Calculated properties

P-3m1 Ho2O2Se(0001) on P4/nmm CaHCl(001), fit 2 | r2SCAN+rVV10 with HSE06 band edges (remark: 4f levels left out) | ΔEv (Ho2O2Se relative to CaHCl) 2.47 eV | ΔEc (Ho2O2Se relative to CaHCl) 0.511 eV
orthorhombic CaNb2O4(100) on a cubic CaSe(100) substrate | r2SCAN+rVV10 with HSE06 band edges | ΔEv (CaNb2O4 relative to CaSe) 1.95 eV | ΔEc (CaNb2O4 relative to CaSe) 1.20 eV
tetragonal GeO2(110) on a cubic CdS(110) substrate | r2SCAN+rVV10 with HSE06 band edges | ΔEv (GeO2 relative to CdS) -2.24 eV | ΔEc (GeO2 relative to CdS) -0.596 eV
rhombohedral LaAlO3(0001) on a rhombohedral CsICl2(01-12) substrate | r2SCAN+rVV10 with HSE06 band edges | ΔEv (LaAlO3 relative to CsICl2) -0.289 eV | ΔEc (LaAlO3 relative to CsICl2) 1.75 eV
cubic AgCl(111) on a cubic CaF2(111) substrate | r2SCAN+rVV10 with HSE06 band edges | ΔEv (AgCl relative to CaF2) 3.22 eV | ΔEc (AgCl relative to CaF2) -3.92 eV
orthorhombic GeF2(100) on a C54 RuAl2(101) substrate | r2SCAN+rVV10 with HSE06 band edges | ΔEv (GeF2 relative to RuAl2) -3.17 eV | ΔEc (GeF2 relative to RuAl2) 1.37 eV
tetragonal Ga2AsP(100) [zincblende (110)] on a cubic Cu3TaSe4(110) substrate | r2SCAN+rVV10 with HSE06 band edges | ΔEv (Ga2AsP relative to Cu3TaSe4) 0.183 eV | ΔEc (Ga2AsP relative to Cu3TaSe4) -0.452 eV
R-3m TlSbTe2(0001) on Pnnm RuP2(010) | r2SCAN+rVV10 with HSE06 band edges | ΔEv (TlSbTe2 relative to RuP2) 1.15 eV | ΔEc (TlSbTe2 relative to RuP2) 0.219 eV
cubic BaZrO3(110) on a monoclinic SrBiO3(010) substrate | r2SCAN+rVV10 with HSE06 band edges | ΔEv (BaZrO3 relative to SrBiO3) -1.63 eV | ΔEc (BaZrO3 relative to SrBiO3) 1.96 eV
foordite SnNb2O6(100) on a hexagonal MoS2(0001) substrate | r2SCAN+rVV10 with HSE06 band edges | ΔEv (SnNb2O6 relative to MoS2) 0.0598 eV | ΔEc (SnNb2O6 relative to MoS2) 1.09 eV
tetragonal LaCuOS(001) on a tetragonal BaZrN2(001) substrate | r2SCAN+rVV10 with HSE06 band edges | ΔEv (LaCuOS relative to BaZrN2) -0.0678 eV | ΔEc (LaCuOS relative to BaZrN2) 0.805 eV
I-42d MgGeAs2(001) on P63/mmc MoTe2(0001), fit 2 | r2SCAN+rVV10 with HSE06 band edges | ΔEv (MgGeAs2 relative to MoTe2) 0.0349 eV | ΔEc (MgGeAs2 relative to MoTe2) 0.339 eV
orthorhombic Rh2O3(010) on a trigonal Te(10-10) substrate | r2SCAN+rVV10 with HSE06 band edges | ΔEv (Rh2O3 relative to Te) -1.20 eV | ΔEc (Rh2O3 relative to Te) 0.953 eV
Nowotny–Juza LiZnP(110) on a tetragonal BaTiO3(110) substrate | r2SCAN+rVV10 with HSE06 band edges | ΔEv (LiZnP relative to BaTiO3) 3.11 eV | ΔEc (LiZnP relative to BaTiO3) 1.68 eV
cubic SrF2(111) on a hexagonal SrIn2P2(0001) substrate | r2SCAN+rVV10 with HSE06 band edges | ΔEv (SrF2 relative to SrIn2P2) -5.18 eV | ΔEc (SrF2 relative to SrIn2P2) 2.89 eV
tetragonal HgCdTe2(100) [zincblende (110)] on a cubic SiGe(110) substrate | r2SCAN+rVV10 with HSE06 band edges | ΔEv (HgCdTe2 relative to SiGe) -0.636 eV | ΔEc (HgCdTe2 relative to SiGe) -1.21 eV